| formula | space group | case | theory | remark | result |
|---|---|---|---|---|---|
| LiGe | P4/mmm, No. 123 | wavelength: 633, thickness: 10 | PBEsol | - | smallest principal plasma frequency ħω_p 7.05 eV; second-highest principal plasma energy divided by the highest 1; spectral reflectance at 633 nm 88 %; −ε1/ε2 at 633 nm 3.13; lightness L* 91; a* 4 |
| Ba2MgGe2 | P4/mbm, No. 127 | - | r²SCAN+rVV10 | - | ρ_calc 4.82 g/cm³; energy relative to competing phases 193 meV per atom; cohesive energy 3.38 eV/atom; DOS(EF) 0.61 per eV per atom |
| RbNbOI4 | C2, No. 5 | - | r2SCAN | - | effective mass of electrons 1.77 m0 |
| PSCl | Cmce, No. 64 | - | r²SCAN+D4 | - | formation enthalpy -0.45 eV/atom |
| RhSe | P63/mmc | - | r2SCAN | - | formation enthalpy -0.30 eV/atom |
| BaTaNbO6 | P3 | - | r2SCAN | - | ρ_calc 5.98 g/cm³; energy relative to competing phases 16 meV per atom; cohesive energy 6.91 eV/atom |
| VRhSi | Pnma, No. 62 | ISPIN = 1 | r2SCAN | - | volume 13.4 Å^3/atom |
| AgInS2 | R-3m, No. 166 | - | r²SCAN+rVV10 | - | electron effective mass for density of states calculations 1.13 m0; m*e along the lightest axis 0.34 m0; heaviest principal electron mass 0.45 m0; energy of the next band above the CBM at the same k-point, relative to the CBM 3.12 eV; hole DOS mass 5.19 m0; hole effective mass in the lightest direction 0.35 m0 |
| LiMgIn2 | Pmm2, No. 25 | - | r2SCAN | - | formation enthalpy -0.24 eV/atom |
| CsK3HgS2 | P3m1, No. 156 | - | r2SCAN | - | magnetization M 0.00 μ_B/atom |
| Li2PrIBr2 | R3m, No. 160 | - | r²SCAN+rVV10 | 4f moments left out | magnetization M 0.00 μ_B/atom |
| Cu2CoAlO4 | P2/m, No. 10 | - | r2SCAN | - | formation enthalpy -1.70 eV/atom |
| BaOs4P4H | Amm2, No. 38 | ISPIN = 1 | r2SCAN | - | formation enthalpy -0.45 eV/atom |
| Rb3Ga5Al4 | I-4m2 | - | r2SCAN | - | volume 25.4 Å^3/atom |
| La3CuAl3Ge2 | P-62m, No. 189 | - | PBEsol | - | ρ_calc 5.97 g/cm³; DOS(EF) 0.52 per eV per atom |
| Cd2ZnTeO6 | R3, No. 146 | - | r²SCAN+rVV10 | - | ρ_calc 6.99 g/cm³; energy relative to competing phases 22 meV per atom; cohesive energy 3.80 eV/atom |